Simulation summary

bare W(110), reaction Mo(C6H6)2 → C12H11Mo* + H* (by C-H scission) at a full inhibitor layer of aniline (bound by aniline → C6H6N* + ½ H2; 2.7 per nm²), less one molecule per cell,, 1.48 nm² cell, gas at 10 Pa | transition-state theory on optB88-vdW//r2SCAN+rVV10 (remark: not checked against measurements; a spectator ligand has slipped on or left its metal; an unconfirmed saddle; other bonds change too; with estimated vibrations) | log10 of the reverse rate constant in s⁻¹ (250 °C): 3.7
methylated a-SiO2 representing SiOCH, with surface densities of 2.8 nm⁻² for Si-CH3 and 1.4 nm⁻² for OH, tricarbonyl(trimethylenemethane)ruthenium adsorbed on a full inhibitor layer of (tert-butyl)(dimethylamino)dimethylsilane (bound by SiMe2(tBu)(NMe2) + H* → SiC6H15* + C2H7N; 0.7 per nm²), 1.45 nm² surface unit cell | transition-state theory on ωB97M-V//r2SCAN+rVV10 (remark: not checked against measurements; one patch of a glass that a learned potential made; the slab may have a lower form; with estimated vibrations) | log10 of the rate constant of molecular desorption in s⁻¹ (150 °C): 11.4 | log10 of the rate constant of molecular desorption in s⁻¹ (250 °C): 12.6
hydroxylated monoclinic ZrO2(-111), with 4.5 bridging OH per nm², carrying the product of O-H* + Ru(EtCp)(NC4H4) → O-Ru(EtCp)* + pyrrole, H2 adsorbed, 1.33 nm² surface unit cell | r2SCAN+rVV10 (remark: the precursor's own reaction is doubtful) | change in the cell's dipole moment on adsorption (positive if its positive end points outward): 0.01 e Å | zero-point correction to the adsorption energy: 0.10 eV | harmonic entropy of adsorption (250 °C, 1 bar): -98 J/(mol K)
a-HfO2 with a surface OH coverage of 6.7 per nm², reaction O-H* + Hf(NMe2)4 → O-Hf(NMe2)3* + HNMe2 (Hf(NMe2)4 = tetrakis(dimethylamido)hafnium) at a full inhibitor layer of CF3C2H4SH (bound by CF3C2H4SH + OH* → C3H4SF3* + H2O; 3.3 per nm²), lateral cell area 1.19 nm², under 10 Pa of gas | transition-state theory on rev-vdW-DF2//r2SCAN+rVV10 (remark: not checked against measurements; an unconfirmed saddle; one patch of a glass that a learned potential made; the separated products may be too high; with estimated vibrations) | log10 of the net rate per site in s⁻¹, ignoring competing reactions (150 °C): -11.4 | log10 of the net rate per site in s⁻¹, ignoring competing reactions (250 °C): -10.8 | log10 of the net rate per site in s⁻¹, ignoring competing reactions (350 °C): -10.3
pristine (100) surface of TiN, reaction MoCl5 → MoCl4* + Cl* at a full inhibitor layer of benzenethiol (bound by PhSH → C6H5S* + ½ H2; 2.8 per nm²), lateral cell area 1.78 nm², under 10 Pa of gas | transition-state theory on r2SCAN+rVV10 (remark: not checked against measurements; a lower path may exist; from a constrained structure, not a true saddle; the inhibitors move aside, over an unknown barrier; the rate leaves out the wait in a deeper state, so may be far too fast; the top may be a constrained point on the way into the layer; with estimated vibrations) | Arrhenius activation energy of the reaction from the adsorbed state (400 °C): 2.42 eV | log10 of the prefactor of the reaction from the adsorbed state in s⁻¹ (400 °C): 14.6 | log10 of the rate constant of the reaction from the adsorbed state in s⁻¹ (400 °C): -3.6 | log10 of the reverse rate constant in s⁻¹ (400 °C): -5.0 | log10 of the reaction probability per collision (400 °C): -0.3
bare Ru(0001) slab, reaction C4H9S* → C4H9* + S* at a full inhibitor layer of butanethiol (bound by BuSH → C4H9S* + ½ H2; 5.7 per nm²), 1.57 nm² surface unit cell | transition-state theory on r2SCAN+rVV10 (remark: this method missed its lab check on layers' densities and losses; the loss may only thin the layer; the product can fall back, so it assumes a further step that takes 1 s; the products may lie far above their lowest places; with estimated vibrations) | log10 of the net rate per site in s⁻¹, ignoring competing reactions (150 °C): -3.1 | log10 of the net rate per site in s⁻¹, ignoring competing reactions (250 °C): -2.6
Si0.5Ge0.5(100) whose mixed Si-Ge dimers bear OH on Si and H on Ge, on alternating sides of the row, reaction O-H* + Hf(NMe2)4 → O-Hf(NMe2)3* + HNMe2 (Hf(NMe2)4 = tetrakis(dimethylamido)hafnium), lateral cell area 1.22 nm², under 10 Pa of gas | transition-state theory on r2SCAN+rVV10 (remark: not checked against measurements; an upper limit; one random arrangement of the alloy) | Arrhenius activation energy of desorption of the gaseous product (250 °C): 0.71 eV | log10 of the prefactor of desorption of the gaseous product in s⁻¹ (250 °C): 18.7 | log10 of the rate constant of desorption of the gaseous product in s⁻¹ (250 °C): 11.9
bare Ta(110) slab, (dimethylamino)trimethylsilane adsorbed, 1.23 nm² surface unit cell | transition-state theory on rev-vdW-DF2//r2SCAN+rVV10 (remark: this method missed its lab check on desorption) | Arrhenius activation energy of molecular desorption (250 °C): 0.88 eV | log10 of the rate constant of molecular desorption in s⁻¹ (150 °C): 7.9 | log10 of the rate constant of molecular desorption in s⁻¹ (250 °C): 9.9 | log10 of the rate constant of molecular desorption in s⁻¹ (350 °C): 11.3 | log10 of the rate constant of molecular desorption in s⁻¹ (450 °C): 12.2
bare cubic TaN(100), distorted, inhibitor layer of acetic acid (bound by AcOH → C2H3O2* + ½ H2), 1.54 nm² cell | optB88-vdW//r2SCAN+rVV10 (remark: r2SCAN+rVV10 missed its lab check on layers' densities and losses; its electronic state is in doubt; r2SCAN+rVV10's magnetism here may be an artefact) | saturation coverage (until sites run out or further molecules gain over 1.3 eV less than the first): 5.2 molecules per nm²
bare Cu(111) slab, inhibitor layer of dichlorodimethylsilane (bound by SiMe2Cl2 → SiC2H6Cl* + Cl*), 1.48 nm² surface unit cell | rev-vdW-DF2//r2SCAN+rVV10 (remark: r2SCAN+rVV10 missed its lab check on layers' densities and losses; this layer may not form) | reaction energy per added molecule (from 0 to 0.7 per nm²): -0.73 eV
amorphous Al2O3 with 7.2 OH per nm², reaction O-[C8H11O2Si]* + MoO2Cl2 → O-MoOCl2(O[C8H11O2Si])* at a full inhibitor layer of trimethoxy(phenyl)silane (bound by SiPh(OMe)3 + H* → SiC8H11O2* + CH4O; 1.8 per nm²), 1.11 nm² cell, gas at 10 Pa | transition-state theory on r2SCAN+rVV10 (remark: not checked against measurements; a higher saddle may lie on the way; an unconfirmed saddle; one patch of a glass that a learned potential made; the product can fall back, so it assumes a further step that takes 1 s; the slab has a lower form; with estimated vibrations) | log10 of the net rate per site in s⁻¹, ignoring competing reactions (250 °C): -4.3 | log10 of the net rate per site in s⁻¹, ignoring competing reactions (400 °C): -6.6 | log10 of the net rate per site in s⁻¹, ignoring competing reactions (550 °C): -8.0
bare (001) face of TiSi2 in the C54 structure (Strukturbericht notation), reaction C4H9S* + H2O → BuSH + OH* at a full inhibitor layer of butanethiol (bound by BuSH → C4H9S* + H*; 5.1 per nm²), lateral cell area 1.57 nm², under 10 Pa of gas | transition-state theory on rev-vdW-DF2//r2SCAN+rVV10 (remark: r2SCAN+rVV10 missed its lab check on layers' densities and losses; a higher saddle may lie on the way; the loss may only thin the layer; the slab has a lower form) | log10 of the net rate per site in s⁻¹, ignoring competing reactions (150 °C): -1.6 | log10 of the net rate per site in s⁻¹, ignoring competing reactions (250 °C): -1.1 | log10 of the net rate per site in s⁻¹, ignoring competing reactions (350 °C): -0.8 | log10 of the net rate per site in s⁻¹, ignoring competing reactions (450 °C): -0.6